Simulation summary

At the r2SCAN+rVV10 level, one Xe atom in glassy SiO₂ of low density (at one cell's bottleneck, in a ring of 10 Si and 10 O atoms, centred 2.04 Å from the nearest atom of the undisturbed glass, closest contact Xe to O 2.93 Å, at the transition state) (remark: the glass is a bond-switching model) shows a xenon partial charge from Bader analysis of 0.05 e, a greatest distance moved by any atom of the glass of 1.74 Å, a ΔE_strain of the amorphous host of 1.04 eV and a residual strain energy E_strain after removing the gas of 0.31 eV. At the r2SCAN+rVV10 level, one Xe atom in fluorosilicate glass (SiOF) with 7% F (modelled as Si36F8O68) (at one cell's bottleneck, in a ring of 11 Si and 11 O atoms, centred 2.09 Å from the nearest atom of the undisturbed glass, closest contact Xe to O 2.99 Å, at the transition state) (remark: the glass is a bond-switching model) shows a xenon partial charge from Bader analysis of 0.06 e, a greatest distance moved by any atom of the glass of 1.10 Å and a ΔE_strain of the amorphous host of 0.99 eV.